Compound, Case, Theory, Remark, Shortest bond from adsorbate O to surface Hf [Å], Shortest O(ads)–O(surf) bond [Å]
atomic O adsorbed on amorphous HfO2 with 6.7 F per nm², surface coverage 0.84 /nm², r2SCAN+rVV10, "one small patch, and a learned potential made the glass; the surface is metastable, as it has a lower form; a bond of the surface opens", 2.15, 1.47